Computed values

With r2SCAN, we obtain for Al2BiSb2 (space group P3m1) a volume of 31.0 Å³/atom.